Simulation summary

- SrCu₃O₄ in Pm-3n, cubic: r2SCAN+U, Reuss's bound at 300 K bulk modulus at 300 K (Reuss average, r2SCAN+U) 146.1 GPa
- Cr₄SiS₈ in F-43m, cubic: r2SCAN+U, Reuss's bound at 300 K bulk modulus at 300 K (Reuss average, r2SCAN+U) 64.9 GPa